monoclinic hafnium zirconate (HfZrO4) (No. 7), Ti-on-Hf substitution paired with a Ga-on-Hf substitution, ordered alloy structure
functional: HSE06 hybrid DFT
remark: the host may rearrange around Ga_Hf–Ti_Hf(+1)
(0/+1) charge transition level above the VBM: 0.62 eV
(0/+1) charge transition level below the CBM: 4.96 eV

Ba3SrTi4O12 (I4mm), (100) surface, ending in half a plane of Ti4O8 over Ba3SrO4
functional: r2SCAN meta-GGA
half the trace of the surface stress tensor (tensile positive): 2.4 N/m

tetragonal dimagnesium cobalt pentahydride (Mg2CoH5) (No. 129), (101) face, outermost layer Mg2H3, subsurface 2 H, from the bulk band edges
functional: HSE06 hybrid DFT
EA: 2.13 eV

Ta2V0.75Ni0.25O6 (No. 136), randomly substituted solid solution
functional: HSE06 hybrid DFT
calculated bandgap energy: 1.57 eV